Computed values

rhombohedral Ba₂AuO₂I (space group R-3m)
functional: PBEsol+U
mean atomic volume: 27.5 Å³ per atom

rhombohedral In₅N₄P (space group R3m)
functional: PBEsol
stiffness matrix element C33: 204.5 GPa
stiffness matrix element C44: 32.56 GPa
Poisson's ratio (Voigt–Reuss–Hill average): 0.344
Vickers hardness HV from an empirical formula: 5.925 GPa
longitudinal wave velocity of the polycrystalline aggregate: 5.079 km s⁻¹
transverse acoustic velocity vT in polycrystalline form: 2.477 km s⁻¹

C49 ZrSi₂, under an applied pressure of 6 GPa
functional: PET-OMat-S (machine-learned potential)
remark: without LO-TO splitting
highest optical phonon frequency at Γ: 446 cm-1

trigonal SrCaAg₂Ga₂ (space group P-3m1)
functional: r2SCAN
remark: without LO-TO splitting
highest optical phonon frequency at Γ: 194 cm-1

orthorhombic Rh₂In₃Sn (space group Fmm2)
functional: PBEsol
mean atomic volume: 19.4 Å³ per atom

trigonal Hf₂Ti₃NbN₆ (space group P-3m1)
functional: PBEsol+DMFT
largest long-lived d-shell local moment in the paramagnetic state: 0.133 μB
maximum instantaneous local moment of a d shell: 1.597 μB
quasiparticle mass enhancement: 1.152

tetragonal SrCaF₄ (space group P4/mmm)
functional: WC
computed energy band gap: 6.86 eV

rhombohedral BaVF₆ (space group R-3m)
functional: r2SCAN-L
largest atomic spin magnetic moment: 0.937 μB